DFT results

We ran optB88-vdW on the PbGeCSi (11-20) surface (space group P3m1, No. 156) (3.8 Å thick layer) (remark: doubtful: it includes the strain energy of another functional's geometry) and found that its surface formation energy is 0.81 J m-2. We ran RPBE on the (100) surface of TaV (space group P21/m) (8.3 Å film) (remark: doubtful: it includes the strain energy of another functional's geometry) and found that its surface formation energy is 2.64 J m-2. When the orthorhombic MgSiN2 (100) surface (5.3 Å thick layer) is calculated with LDA (remark: doubtful: it includes the strain energy of another functional's geometry), the surface formation energy is 1.95 J m-2. As measured, KCl (Fm-3m) has a surface energy of 0.11 J/m² (298 K). We ran r2SCAN on the (110) surface of B2 KCl (space group Pm-3m) (10.6 Å film) and found that its surface formation energy is 0.24 J m-2. We ran r2SCAN on the (10-10) surface of wurtzite BP (space group P63mc) (11.0 Å film) (remark: doubtful: it includes the strain energy of another functional's geometry) and found that its surface formation energy is 1.60 J m-2. We ran LDA on the AlGaNAs (11-20) surface (space group P3m1, No. 156) (3.5 Å thick layer) (remark: doubtful: it includes the strain energy of another functional's geometry) and found that its surface formation energy is 0.28 J m-2. When the (100) surface of MnCoB2 (space group Pmn21) (7.5 Å film) is calculated with SevenNet-0 (machine-learned potential), the surface formation energy is 2.52 J m-2. When the MnMgS2 (010) surface (space group Cm, No. 8) (7.3 Å thick layer) is calculated with WC (remark: not the ground state; doubtful: it includes the strain energy of another functional's geometry), the surface formation energy is 0.60 J m-2. When the RuRe (11-20) surface (space group R-3m, No. 166) (9.5 Å thick layer) is calculated with PET-OMAD-S (machine-learned potential), the surface formation energy is 3.25 J m-2. When the CoSbS (001) surface (space group P213, No. 198) (11.5 Å thick layer) is calculated with PET-OMat-S (machine-learned potential), the surface formation energy is 0.78 J m-2. We ran PET-MAD-S 1.6 (machine-learned potential) on the Cr3GeN (100) surface (space group P-421m, No. 113) (7.9 Å thick layer) and found that its surface formation energy is 2.41 J m-2. When the (010) surface of Zr3Ti2C5 (space group C2/m) (9.2 Å film) is calculated with PBE, the surface formation energy is 1.53 J m-2. When the (11-20) surface of Li2CdSnGe2 (space group R3m) (8.9 Å film) is calculated with PBEsol, the surface formation energy is 0.58 J m-2. When the InCsO2 (11-20) surface (space group P63/mmc, No. 194) (6.8 Å thick layer) is calculated with MACE-MPA-0 (machine-learned potential), the surface formation energy is 0.17 J m-2. As measured, GaAs (F-43m) has a surface energy of 0.73 J/m² (single crystal, (110) face, indentation bend fracture). When the wurtzite GaAs (10-10) surface (6.9 Å thick layer) is calculated with SevenNet-l3i5 (machine-learned potential), the surface formation energy is 0.48 J m-2. We ran PET-OMat-S (machine-learned potential) on the tetragonal Fe2BaAs2 (101) surface (space group I4/mmm, No. 139) (7.6 Å thick layer) and found that its surface formation energy is 0.75 J m-2. When the WP (10-10) surface (space group P63mc, No. 186) (10.4 Å thick layer) is calculated with WC (remark: doubtful: it includes the strain energy of another functional's geometry), the surface formation energy is 0.07 J m-2. We ran revPBE on the PdFe (11-20) surface (space group R-3m, No. 166) (9.5 Å thick layer) (remark: doubtful: it includes the strain energy of another functional's geometry) and found that its surface formation energy is 1.61 J m-2. We ran PBEsol on the Pt2TaSc (010) surface (space group Amm2, No. 38) (8.7 Å thick layer) and found that its surface formation energy is 1.88 J m-2. We ran PBEsol on the (10-10) surface of BiPd (space group P63/mmc) (11.1 Å film) and found that its surface formation energy is 0.82 J m-2. We ran PBE on the TaP2 (100) surface (space group C2/m, No. 12) (11.6 Å thick layer) (remark: doubtful: it includes the strain energy of another functional's geometry) and found that its surface formation energy is 2.38 J m-2. We ran r2SCAN+rVV10 on the Zn2CaAs2 (10-11) surface (space group P-3m1, No. 164) (12.9 Å thick layer) (remark: doubtful: it includes the strain energy of another functional's geometry) and found that its surface formation energy is 1.01 J m-2. We ran PET-OMat-S (machine-learned potential) on the AlGaNP (11-20) surface (space group P3m1, No. 156) (8.7 Å thick layer) and found that its surface formation energy is 0.37 J m-2. When the AgAuNi2 (010) surface (space group C2/m, No. 12) (6.9 Å thick layer) is calculated with PET-OMat-S (machine-learned potential), the surface formation energy is 1.22 J m-2.